How well do first-principles methods describe Tl2ZnF4 (I4/mmm)?

Lattice constant a. Measurements give 4.105 Å (K2NiF4 type). Calculations give 4.151 Å with HSE06 and 4.099 Å with r²SCAN.

Lattice constant c. In the lab it is 14.1 Å (K2NiF4 type). Calculations give 13.91 Å with r²SCAN and 14.21 Å with HSE06.